crystal  symmetry  case  theory  result
intermetallic Y3ScIr4  P4/mmm, #123  -  vdW-DF-cx  near-Fermi-level density of states (DOS, window half-width ≈ 0.2 eV) 0.329 states/eV per atom
niobium phosphide Nb2P3  P-6m2, #187  -  DFT (PBEsol)  near-Fermi-level density of states (DOS, window half-width ≈ 0.2 eV) 0.529 states/eV per atom; shear modulus (VRH average) 83.51 GPa; E_Hill 212.7 GPa; c11 206.5 GPa; c12 78.85 GPa; c13 132.9 GPa
In4N3Sb  Pmm2, #25  -  MS-PBEl  near-Fermi-level density of states (DOS, window half-width ≈ 0.2 eV) 0.168 states/eV per atom
intermetallic Y2Au2Sn  Immm, #71  constrained to the Y2Pt2Sn lattice  r²SCAN+rVV10  near-Fermi-level density of states (DOS, window half-width ≈ 0.2 eV) 0.646 states/eV per atom
intermetallic Sr2Au3Pb  R-3m, #166  -  HISS  near-Fermi-level density of states (DOS, window half-width ≈ 0.2 eV) 0.361 states/eV per atom
La2NiP2  I4/mmm  -1.5% biaxial strain in the (100) plane  MS2  near-Fermi-level density of states (DOS, window half-width ≈ 0.2 eV) 0.267 states/eV per atom
W3VCN  Imm2, #44  +1.5% (010) biaxial strain  HSE06 hybrid DFT  near-Fermi-level density of states (DOS, window half-width ≈ 0.2 eV) 0.256 states/eV per atom; energy difference ΔE with respect to the unstrained lattice 12.56 meV/atom; average in-plane stress (tensile positive) 11.23 GPa
K2NbRuO6  Fm-3m  -  BLYP  near-Fermi-level density of states (DOS, window half-width ≈ 0.2 eV) 0.539 states/eV per atom
strontium silver indium germanide SrAgIn2Ge  I4mm, #107  -  rev-vdW-DF2  near-Fermi-level density of states (DOS, window half-width ≈ 0.2 eV) 0.252 states/eV per atom
zirconium silicide Zr2Si  I4/mcm, #140  -  mBEEF  near-Fermi-level density of states (DOS, window half-width ≈ 0.2 eV) 0.461 states/eV per atom
Zr2Hf3Ir  R-3m  -  mBEEF  near-Fermi-level density of states (DOS, window half-width ≈ 0.2 eV) 0.947 states/eV per atom
SnTeH2  R-3m, #166  -  rev-vdW-DF2  near-Fermi-level density of states (DOS, window half-width ≈ 0.2 eV) 0.412 states/eV per atom
Bi2AsN  P4/mmm  -  PBEsol+SOC  near-Fermi-level density of states (DOS, window half-width ≈ 0.2 eV) 0.228 states/eV per atom
intermetallic W3Mo  Pm-3n, #223  -  DFT-LDA  near-Fermi-level density of states (DOS, window half-width ≈ 0.2 eV) 0.362 states/eV per atom
NiCo2SiGe  P-6m2  -  MS-B86bl  near-Fermi-level density of states (DOS, window half-width ≈ 0.2 eV) 0.866 states/eV per atom
intermetallic LaAg5  F-43m, #216  -  vdW-DF-cx  near-Fermi-level density of states (DOS, window half-width ≈ 0.2 eV) 0.514 states/eV per atom